Calculated properties

an isolated pair of neutral K and Mo atoms (lowest electronic state found, head-on collision, by centre-of-mass energy) was studied in scalar-relativistic CCSD(T) (remark: not checked against measurements), where its r_min(E = 10 eV) equals 1.657 angstrom, its r_min(E = 30 eV) equals 1.363 angstrom, its r_min(E = 100 eV) equals 1.055 angstrom, its r_min(E = 300 eV) equals 0.811 angstrom, its r_min(E = 1000 eV) equals 0.565 angstrom and its r_min(E = 3000 eV) equals 0.3862 angstrom.